- InGa2As3(010) surface (space group Imm2), t_film = 18.3 Å: MS2 (remark: doubtful: it includes the strain energy of another functional's geometry) surface energy γ 0.67 J/m²
- LaYNb2O8 (space group C2), P_O defect (site 2 of 4), dopant: P, 6.25%: PBEsol unit-cell edge length a 7.243 Å, b-axis lattice constant 11.25 Å, c 5.242 Å, ⟨dNN⟩ at the dopant site 2.296 Å, relative change in mean atomic volume 4.904 %
- Mo2SSeTe2 (space group P3m1), Cu_i^× defect, 24-atom supercell, elemental reference states: PBE+D3(BJ) ΔEf 1.34 eV
- LaYO3 (lanthanum yttrium oxide) (space group P21/m), v_O^× defect (next to 3 La and 1 Y), 30-atom supercell: HSE06@PBE calculated largest spacing between adjacent energy levels near the Fermi level 4.095 eV, calculated E_LUMO − E_HOMO 1.374 eV
- TiCrC2(11-20) surface (space group R-3m), t_film = 8.8 Å: r2SCAN average nearest-neighbor distance ⟨dNN⟩ 1.987 Å, distance between the top and bottom atomic planes of the slab 7.530 Å, minimum atomic pair distance r_min 1.862 Å
- NiPtO4 (space group P2/m), sheet, 2-layer: rev-vdW-DF2 average nearest-neighbor distance ⟨dNN⟩ 1.924 Å, thickness d from the bottommost to the topmost atom 6.204 Å, average layer-to-layer distance 4.266 Å
- Co3NiSi8 (space group Cmmm), Au_Co defect (site 2 of 2), 1 out of 6: PBEsol density of electronic states g(E) within roughly 0.4 eV on either side of the Fermi level 0.204 states/eV per atom
- Y3AlN4 (space group P-43m), F_i^× defect, 32-atom supercell: PBE calculated largest spacing between adjacent energy levels near the Fermi level 1.517 eV, calculated E_LUMO − E_HOMO 0.000 eV
- V3S4 (trivanadium tetrasulfide) (space group P63/m), (0001) surface, t_film = 8.0 Å: r2SCAN density of electronic states g(E) within roughly 0.2 eV on either side of the Fermi level 0.863 states/eV per atom
- CaCl2-type titanium dioxide (space group Pnnm), F_O defect, doped at 1 in 32, biaxially strained by -1.5% in the (100) plane: r2SCAN calculated largest spacing between adjacent energy levels near the Fermi level 2.333 eV, calculated E_LUMO − E_HOMO 0.000 eV [experiment: undoped TiO2 (phase not stated): band gap 3.0 eV (298 K)]
- parascandolaite (potassium magnesium fluoride), Cs_K defect, 1 out of 7: PET-OMat-S+D3(BJ) (machine-learned potential) substitution energy E_sub 0.68 eV
- In3AlP4 (space group Cm), (010) surface, 10.3 Å film: PBE surface energy γ 0.64 J/m²
- Cu2GaAlO4 (space group P-3m1), Cd_Ga defect, 1 out of 4: PBE (remark: doubtful: it includes the strain energy of another functional's geometry) substitution energy E_sub 3.62 eV
- NiFe (space group P-6m2), (11-20) surface, 8.6 Å film: PBE work function φ 3.78 eV
- BaIn2SiGe (space group I4mm), v_Ge^× defect, 25-atom supercell: r2SCAN density of electronic states g(E) within roughly 0.4 eV on either side of the Fermi level 0.381 states/eV per atom
- Zr3Si3N8 (space group R-3m): LDA density of electronic states g(E) within roughly 0.4 eV on either side of the Fermi level 0.088 states/eV per atom